CsRbBr₂F₂ (I4mm) by optPBE-vdW -> Debye temperature from elastic wave velocities 146.5 K